DFT results

## amorphous InGaZnO₄ (a-InGaZnO₄), O atom (bonded to 1 In, 1 Ga and 2 Zn; 2.90 Å from the defect) (the higher in coupling of 2 such) at interstitial H (charge -1; as H on metal; nearest metals Zn at 1.7 Å, Zn at 1.7 Å, Zn at 2.6 Å, Zn at 2.8 Å and Zn at 3.3 Å)
LAK on r2SCAN geometries results
remark: such values missed their lab check; a learned potential made the glass; usually not the lowest form at this charge; includes a lasting rearrangement of the glass
¹⁷O NMR quadrupolar coupling parameter C_Q: 1.14 MHz

## amorphous Si₃N₄ surface with 4.3 NH₂ nm⁻² and 4.3 NH nm⁻², reaction N-H* + TiI4 → N-TiI3* + HI, 1.16 nm² cell, gas at 10 Pa
transition-state theory on HSE06-D3(BJ)//r2SCAN+rVV10 results
remark: r2SCAN+rVV10 missed its lab check on sticking probabilities; its edge-sharing tetrahedra may be unusually reactive; one patch of a glass that a learned potential made; the slab has a lower form
Arrhenius activation energy for reaction from the adsorbed state (250 °C): 0.50 eV
log10 of the first-order rate constant for reaction of the adsorbed species, in s⁻¹, at 250 °C: 6.4
base-10 logarithm of the reactive sticking coefficient, 250 °C: 0.0

## baddeleyite-type HfO₂, N–Al defect pair (NO–AlHf), charge +3, spin 1/2, on the O site with 3 Hf at a mean 2.08 Å, about C1 symmetry, nucleus: N with 2 O at 1.30 to 1.35 Å, 1 Al at 1.92 Å and 1 Hf at 2.84 Å, part of the defect and with the most spin
r2SCAN on HSE06 geometries results
remark: in a test radical the isotropic part was over 25% off the all-electron value
isotropic part of the nitrogen-14 hyperfine tensor: 52.4 MHz
b(¹⁴N) in A∥ = a + 2b: 34.3 MHz

## dipolar dissociation (DD) channel e⁻ + GeF(NH₂)₂ → [NH₂]⁻ + [GeF(NH₂)]⁺ + e⁻ (gas phase)
CCSD(T)//ωB97X-D3(BJ) results
remark: not checked against measurements
thermochemical reaction threshold ΔE(0 K): 10.37 eV

## SiMe2(NMe2)2 adsorbed on bare β-Ga2O3(010), coverage 0.73 per nm², reacted: split into SiC4H12N (on Ga and O) and C2H6N (on Ga), 1 Si-N bond opened
rev-vdW-DF2//r2SCAN+rVV10 results
remark: not checked against measurements; the surface is metastable, as it has a lower form; other products may be lower
adsorption energy with surface reaction, referenced to the gas-phase molecule (exothermic negative): -3.64 eV

## amorphous indium gallium zinc oxide with an atomic ratio of In:Ga:Zn = 1:3:2, O atom (bonded to 1 In and 2 Ga; 3.17 Å from the defect) at interstitial H (charge +1; as a hydroxyl; nearest metals Zn at 2.5 Å, In at 2.7 Å, Zn at 2.8 Å, Ga at 3.0 Å and Zn at 3.0 Å)
LAK on r2SCAN geometries results
remark: such values missed their lab check; a learned potential made the glass
¹⁷O NMR quadrupolar coupling parameter C_Q: 4.87 MHz

## cleavage of the Si-O bond in the hydrogen silsesquioxane model cluster SiH₃-OSiH₃ by aqueous HF, 3 further explicit waters, etchant at 1 mol/L, associative path
ωB97M-V/SMD//B3LYP-D4 results
remark: this method missed its lab check; no saddle was found, so a constrained structure stands in for it
electronic energy of TS3 (Si-O bond cleavage) relative to the separated reactants: -15.5 kJ/mol

## clean C54-TiSi₂(001) slab, surface Si atom (bonded to 2 Si and 4 Ti, and to B of the adsorbate; level with the adsorbate-free surface's top heavy atom) beside intact adsorbed BF3, coverage 0.64 per nm²
RPBE ΔSCF on r2SCAN+rVV10 geometries results
remark: its lab check passed, but had no case like this; the thin slab distorts; the surface is metastable, as it has a lower form
Fermi-referenced Si 2p3/2 XPS binding energy calibrated to a single measured peak: 98.92 eV
XPS chemical shift of Si 2p3/2 from the substrate component: -0.16 eV

## wurtzite CdSe, Si at the Cd position (SiCd)
r2SCAN+rVV10 with HSE06 band edges results
remark: a further charge may be stable
most positive thermodynamically stable charge state: 2 e
lowest stable defect charge state: 1 e

## free-standing (100) slab of polar orthorhombic (Pca21) ZrO₂ with 8 cation layers, polar axis c, with 2 H2O taken up on each face per 26 Å² cell
PBEsol on r2SCAN+rVV10 geometries results
remark: the same calculation in r2SCAN+rVV10 missed its lab check
specific surface energy (mean of both faces, relative to the crystal and free H2O at 0 K): -0.19 J/m2
adsorption energy per H₂O relative to the bare film (negative if favorable): -1.330 eV

## α-cristobalite SiO2(101) with 4.9 Si-CH3 per nm², band of the rock of CH3 bonded to Si (mixed with the motion of the slab's own bonds; 16 modes per cell), 1.6 nm² cell
DFT-PBEsol results
remark: such values missed their lab check in r2SCAN+rVV10; less sure, as it couples to atoms that were held
mean harmonic wavenumber weighted by IR intensity: 775 1/cm

## tetragonal (P42/nmc) Hf0.5Zr0.5O2 with Y on 6.25% of the cation sites and compensating vacancies on 1.56% of the O sites, clamped to the polar phase's (111) plane at +2% biaxial strain, in its own lowest orientation, one quasi-random Hf15Zr15Y2O63 cell
HSE06 on r2SCAN+rVV10 geometries results
remark: not checked against measurements; the tetragonal cell is distorted, and is tetragonal only on average
highest occupied state relative to that of the polar Pca2_1 film (anion alignment): 0.00 eV
conduction band minimum relative to that of the polar Pca21 film (aligned at the anions): 0.53 eV

## α-quartz GeO₂ (P3₁21), H–vacancy defect pair (Hᵢ–V_O), charge 0, spin 1/2, about C1 symmetry, nucleus: O with 2 Ge at 1.73 to 1.79 Å, 1.79 Å from the atom with the most spin
r2SCAN on HSE06 geometries results
remark: this charge is never the stable one; in a test radical the isotropic part was over 25% off the all-electron value
Fermi contact hyperfine coupling a_iso of ¹⁷O: -114 MHz
A_dip(¹⁷O) (A∥ = A_iso + 2A_dip): -12.8 MHz

## amorphous In-Zn oxide (In:Zn = 2:1), In atom (bonded to 5 O; to 6 O without the defect; 2.18 Å from the defect) at an O vacancy (charge +2; the missing O was bonded to 3 In and 1 Zn; nearest metals In at 2.1 Å, In at 2.2 Å, Zn at 2.3 Å, In at 2.7 Å and Zn at 3.2 Å)
HSE06 on r2SCAN geometries results
remark: such values missed their lab check, which had only other elements; a learned potential made the glass; includes a lasting rearrangement of the glass
¹¹⁵In quadrupolar coupling constant C_Q: 253 MHz

## gaseous SiFBrI, name: bromofluoroiodosilyl radical
ωB97X-D3(BJ) results
r(Si-F): 1.597 angstrom
r(Si-Br): 2.204 angstrom
r(Si-I): 2.413 angstrom
angle Br-Si-F: 107 degrees
angle Br-Si-I: 111 degrees
angle F-Si-I: 108 degrees

## surface dissociation step Ti(NH)Br₂* + * → Ti(NH)Br* + Br* on N/Ti-terminated TiN(100)
r2SCAN+rVV10//rev-vdW-DF2 results
remark: this method puts whole depositions too far uphill
reaction energy E_rxn, non-interacting separate adsorbates: 0.78 eV